First-principles data

r²SCAN+rVV10 gives NaBaAuSnS4 in I-4 a modulus of the sulfur nuclear quadrupole coupling e²Qq/h of 20.1 MHz and a highest zero-field quadrupole resonance frequency of the S nuclei of 10.5 MHz.
r²SCAN+rVV10 gives triclinic K₄Tl₂S₅ in P1̄ a n(K 3p) per atom summed over filled states of 6.0, a band center ε_3p − E_VBM of occupied K states of -13.06 eV, a n(Tl 6s) per atom summed over filled states of 1.2, a band center ε_6s − E_VBM of occupied Tl states of -6.20 eV, a n(Tl 6p) per atom summed over filled states of 1.6 and a n(S 3p) per atom summed over filled states of 4.9.
r²SCAN+U predicts that Ca16Fe5Ti11O47 in P1 has a net magnetization of 0.06 μB per atom.
r²SCAN gives tetragonal Y₂Pd₂B₂CN in P4mm an Y 4d partial density of states at the Fermi level per eV per Y atom of 0.43, a Pd 4d partial density of states at the Fermi level per eV per Pd atom of 0.23, a B 2p partial density of states at the Fermi level per eV per B atom of 0.25, a C 2p partial density of states at the Fermi level per eV per C atom of 0.15 and a N 2p partial density of states at the Fermi level per eV per N atom of 0.095.
r²SCAN predicts that tetragonal TiTa₄Mn₅ in P4/mmm has a m(Ti) of -0.15 μB.
r²SCAN+rVV10 gives La4Bi2PTe in P2/m a NN La–P separation of 3.09 Å, a NN La–Bi separation of 3.21 Å and a NN La–Te separation of 3.23 Å.
r²SCAN with spin–orbit coupling gives tetragonal FrLiMgSe₂ in I4̄m2 a SOC-induced valence-band spin splitting of 41 meV, an α (VB spin splitting) of 0.20 eV Å and a spin-splitting energy ΔE (CB) of 0.00 meV.
r²SCAN gives monoclinic Cs₄AgBi in C2/c an electric field gradient Vzz at Ag of -8.35 ×10²¹ V/m², an Ag quadrupolar asymmetry parameter ηQ of 0.04, an electric field gradient Vzz at Bi of 11.7 ×10²¹ V/m², a Bi quadrupolar asymmetry parameter ηQ of 0.82, a modulus of the bismuth nuclear quadrupole coupling e²Qq/h of 119 MHz and a highest zero-field quadrupole resonance frequency of the Bi nuclei of 18.8 MHz.
r²SCAN gives orthorhombic CaGa₂Ge in Pnma an average volume per atom of 21.2 Å³/atom.
r²SCAN predicts that monoclinic CaY₃Pt₄ in Pm has a product of resistivity and electron mean free path along the least favourable axis of 25.3 ×10⁻¹⁶ Ω m².
r²SCAN predicts that triclinic PdSe₂S₂ in P1̄ has an unscreened Drude plasma frequency ħω_p of 3.91 eV, a minimum principal-axis bare plasma energy ħω_p,min of 3.08 eV, a lowest volume plasmon energy Ep of 20.43 eV, a −ε1/ε2 at 633 nm of 0.21, an absorptance averaged over the solar spectrum in the opaque limit of 46 % and a T_vis of a 10 nm film of 47 %.
r²SCAN predicts that orthorhombic LaAg₃ in Pmmn has a reflectance at 450 nm of 48 %, a reflectance at 550 nm of 58 %, a reflectance at 633 nm of 63 % and a reflectance at 650 nm of 65 %.
r²SCAN+rVV10 predicts that triclinic C₁₂H₇BrCl₂O₃S in P1̄ has an electric field gradient Vzz at S of 8.49 ×10²¹ V/m², a S quadrupolar asymmetry parameter ηQ of 0.05, a modulus of the sulfur nuclear quadrupole coupling e²Qq/h of 14.3 MHz, a highest zero-field quadrupole resonance frequency of the S nuclei of 7.13 MHz, an electric field gradient Vzz at Br of 75.0 ×10²¹ V/m² and a Br quadrupolar asymmetry parameter ηQ of 0.11.
r²SCAN gives hexagonal Nb₄InC₃ in P6₃/mmc an imaginary part of the interband dielectric function at 0.5 eV of 30, an imaginary part of the interband dielectric function at 0.75 eV of 21, an imaginary part of the interband dielectric function at 1 eV of 16, an imaginary part of the interband dielectric function at 1.25 eV of 21, an imaginary part of the interband dielectric function at 1.5 eV of 36 and an imaginary part of the interband dielectric function at 2 eV of 33.
r²SCAN gives Mg5PdIn6 in Immm a NN Mg–In separation of 2.98 Å, a NN Mg–Pd separation of 3.04 Å and a NN Pd–In separation of 3.05 Å.
r²SCAN predicts that BaCu2GaSe4 in I-42m has a n(Ba 5p) per atom summed over filled states of 6.0, an EF-referenced center of mass of the occupied Ba 5p partial DOS of -12.47 eV, a n(Cu 3d) per atom summed over filled states of 9.7, an EF-referenced center of mass of the occupied Cu 3d partial DOS of -2.11 eV, a n(Ga 4s) per atom summed over filled states of 1.0 and an EF-referenced center of mass of the occupied Ga 4s partial DOS of -7.56 eV.
r²SCAN shifted to the HSE06 gap gives trigonal FrLa(SeO₄)₂ in P3̄ a lowest photon energy with direct absorption coefficient α_dir ≥ 1 μm⁻¹ of 6.63 eV, a theoretical E_onset − Eg of 0.48 eV, a lowest photon energy with direct absorption coefficient α_dir ≥ 10 μm⁻¹ of 7.25 eV, an α at 589 nm (direct transitions only) of 0.00 per μm and a maximum theoretical PV efficiency for a 0.5-micrometer-thick absorber (direct absorption only) of 0.0 %.
r²SCAN+U predicts that trigonal CsYPuBr₆ in P3̄1c has an E_form of -2.06 eV/atom.
r²SCAN+rVV10 gives monoclinic RbMnPuSe₃ in P2₁/m a NN Mn–Se separation of 2.47 Å, a NN Pu–Se separation of 2.88 Å and a NN Rb–Se separation of 3.44 Å.
r²SCAN gives tetragonal SrAl₄Sb₂O₁₂ in I4/m a single-crystal elastic constant C16 of -35.3 GPa.
r²SCAN gives tetragonal Sr₂PdZn₃Sn₄ in P4̄m2 a Sr 4d partial density of states at the Fermi level per eV per Sr atom of 0.35, a Pd 4d partial density of states at the Fermi level per eV per Pd atom of 0.31, a Zn 3d partial density of states at the Fermi level per eV per Zn atom of 0.011, a Sn 5s partial density of states at the Fermi level per eV per Sn atom of 0.052 and a Sn 5p partial density of states at the Fermi level per eV per Sn atom of 0.46.
r²SCAN predicts that hexagonal La₆CuIn₂ in P6̄2m has a product of resistivity and electron mean free path along the least favourable axis of 61.9 ×10⁻¹⁶ Ω m².
GW (G₀W₀@r²SCAN) predicts that monoclinic Mg₃Al₂N₄ in C2/c has a theoretical band gap Eg of 4.78 eV.
r²SCAN+rVV10 gives C11H9CuIN3O in P-1 an electron effective mass m* of 4.50 mₑ.